K2 Rb1 Sb3 Sn1(010) surface (space group #8), d_slab = 6.5 Å
functional: DFT-PBEsol
nearest-neighbor distance averaged over all atoms: 3.152 Å
extent of the slab's atomic coordinates along the surface normal: 5.316 Å
shortest interatomic distance: 2.750 Å

Au3CuIn (space group Pmmn), (001) surface, 15.6 Å film
functional: DFT-r2SCAN
nearest-neighbor distance averaged over all atoms: 2.687 Å
extent of the slab's atomic coordinates along the surface normal: 14.72 Å
shortest interatomic distance: 2.595 Å

Ag1 Pt3(11-20) surface (space group #166), d_slab = 8.3 Å
functional: DFT-r2SCAN
nearest-neighbor distance averaged over all atoms: 2.674 Å
extent of the slab's atomic coordinates along the surface normal: 7.225 Å
shortest interatomic distance: 2.622 Å

Nd1 Ni2 Sb2(100) surface (space group #129), d_slab = 4.4 Å
functional: DFT-PBEsol
nearest-neighbor distance averaged over all atoms: 2.553 Å
extent of the slab's atomic coordinates along the surface normal: 2.963 Å
shortest interatomic distance: 2.500 Å

Cd1 Fr1 P1(100) surface (space group #129), d_slab = 11.2 Å
functional: DFT-HSE06
nearest-neighbor distance averaged over all atoms: 2.957 Å
extent of the slab's atomic coordinates along the surface normal: 9.668 Å
shortest interatomic distance: 2.522 Å

Cu1 Rh1 Se4(100) surface (space group #10), d_slab = 19.2 Å
functional: DFT-r2SCAN
nearest-neighbor distance averaged over all atoms: 2.406 Å
extent of the slab's atomic coordinates along the surface normal: 18.03 Å
shortest interatomic distance: 2.360 Å

YPd2Sb, (11-20) film, about 11 Å thick (on the ordered crystal's own axes), with Au for the outermost Pd
functional: DFT-PBEsol
nearest-neighbor distance averaged over all atoms: 2.774 Å
thickness excluding van der Waals radii: 9.546 Å
dNN between a substituted site and the rest of the film: 2.877 Å

Hf2 N1 Zn1(11-20) surface (space group #166), d_slab = 4.8 Å
functional: DFT-r2SCAN
nearest-neighbor distance averaged over all atoms: 2.292 Å
extent of the slab's atomic coordinates along the surface normal: 3.396 Å
shortest interatomic distance: 2.068 Å

SrTa2O6 (strontium metatantalate), (010) slab, around 8 Å in thickness, indices relative to the ordered structure's axes, outermost Ta exchanged for V
functional: DFT-PBEsol
nearest-neighbor distance averaged over all atoms: 1.861 Å
thickness excluding van der Waals radii: 5.940 Å
dNN between a substituted site and the rest of the film: 1.633 Å

ordered Ba0.5Sr0.5PtGa(11-20) surface (space group #164), d_slab = 6.5 Å
functional: DFT-r2SCAN
nearest-neighbor distance averaged over all atoms: 2.734 Å
extent of the slab's atomic coordinates along the surface normal: 4.818 Å
shortest interatomic distance: 2.399 Å

rutile (titania), (001)-oriented surface, d_slab = 5.9 Å
functional: DFT-r2SCAN
nearest-neighbor distance averaged over all atoms: 1.797 Å
extent of the slab's atomic coordinates along the surface normal: 4.661 Å
shortest interatomic distance: 1.776 Å

ordered Ga0.5Al0.5P0.75As0.25(11-20) surface (space group #156), d_slab = 5.8 Å
functional: DFT-HSE06
nearest-neighbor distance averaged over all atoms: 2.345 Å
extent of the slab's atomic coordinates along the surface normal: 4.453 Å
shortest interatomic distance: 2.299 Å

Hf2Zr3Rh3 (space group Immm), (100) surface, 6.8 Å film
functional: DFT-PBEsol
nearest-neighbor distance averaged over all atoms: 2.580 Å
extent of the slab's atomic coordinates along the surface normal: 5.223 Å
shortest interatomic distance: 2.479 Å

Au4Ag3 (space group Immm), (110) surface, 11.7 Å film
functional: DFT-r2SCAN
nearest-neighbor distance averaged over all atoms: 2.881 Å
extent of the slab's atomic coordinates along the surface normal: 9.542 Å
shortest interatomic distance: 2.861 Å

La2 Ni1 Pd1 Sb2(11-20) surface (space group #187), d_slab = 9.0 Å
functional: DFT-r2SCAN
nearest-neighbor distance averaged over all atoms: 2.692 Å
extent of the slab's atomic coordinates along the surface normal: 7.495 Å
shortest interatomic distance: 2.519 Å

ordered CoGa0.8Al0.2(101) surface (space group #123), d_slab = 11.1 Å
functional: DFT-PBEsol
nearest-neighbor distance averaged over all atoms: 2.414 Å
extent of the slab's atomic coordinates along the surface normal: 10.47 Å
shortest interatomic distance: 2.347 Å

Al5 Co6 Ga1(010) surface (space group #65), d_slab = 12.0 Å
functional: DFT-r2SCAN
nearest-neighbor distance averaged over all atoms: 2.415 Å
extent of the slab's atomic coordinates along the surface normal: 10.27 Å
shortest interatomic distance: 2.368 Å

Sr4PbS5 (space group I4/m), (110) surface, 20.0 Å film
functional: DFT-HSE06
nearest-neighbor distance averaged over all atoms: 2.923 Å
extent of the slab's atomic coordinates along the surface normal: 18.87 Å
shortest interatomic distance: 2.811 Å

C2 Nb2 V1(001) surface (space group #12), d_slab = 11.0 Å
functional: DFT-r2SCAN
nearest-neighbor distance averaged over all atoms: 2.013 Å
extent of the slab's atomic coordinates along the surface normal: 9.672 Å
shortest interatomic distance: 1.855 Å

Ba2 F6 Mg1, (100) slab, around 8 Å in thickness, indices relative to the ordered structure's axes, outermost F exchanged for Cl
functional: DFT-PBEsol
nearest-neighbor distance averaged over all atoms: 2.248 Å
thickness excluding van der Waals radii: 8.144 Å
dNN between a substituted site and the rest of the film: 2.920 Å

Au2 Pd1 Sn4(110) surface (space group #12), d_slab = 11.7 Å
functional: DFT-r2SCAN
nearest-neighbor distance averaged over all atoms: 2.703 Å
extent of the slab's atomic coordinates along the surface normal: 10.61 Å
shortest interatomic distance: 2.671 Å

Al2 Mg1 Pd1 Pt2 Zr3(010) surface (space group #38), d_slab = 12.4 Å
functional: DFT-r2SCAN
nearest-neighbor distance averaged over all atoms: 2.671 Å
extent of the slab's atomic coordinates along the surface normal: 10.87 Å
shortest interatomic distance: 2.534 Å

Co2 Cu1 Pt2(010) surface (space group #44), d_slab = 7.2 Å
functional: DFT-r2SCAN
nearest-neighbor distance averaged over all atoms: 2.469 Å
extent of the slab's atomic coordinates along the surface normal: 5.694 Å
shortest interatomic distance: 2.414 Å

Cu1 La1 O3(100) surface (space group #57), d_slab = 8.0 Å
functional: DFT-HSE06
nearest-neighbor distance averaged over all atoms: 1.921 Å
extent of the slab's atomic coordinates along the surface normal: 5.925 Å
shortest interatomic distance: 1.792 Å